{"compound": "Zn3TeSe2", "space_group": "No. 9", "method": "DFT-HSE06", "net moment [μB per atom]": 0.0}
{"compound": "Sb4Se3", "space_group": "No. 62", "method": "r2SCAN+D4", "net moment [μB per atom]": 0.0}